First-principles data

1. low-density amorphous InGaZnO4 (5.24 g/cm³), O atom (bonded to 1 In, 1 Ga and 1 Zn; 2.95 Å from the defect) at an O vacancy holding two H (charge 0; as two H on metals; the missing O was bonded to 2 Ga and 2 Zn; nearest metals Ga at 1.8 Å, Zn at 2.1 Å, Ga at 2.7 Å, Zn at 2.7 Å and Zn at 3.6 Å): LAK on r²SCAN geometries (remark: such values missed their lab check; a learned potential made the glass; includes a lasting rearrangement of the glass) ¹⁷O quadrupole coupling constant (C_Q) 4.32 MHz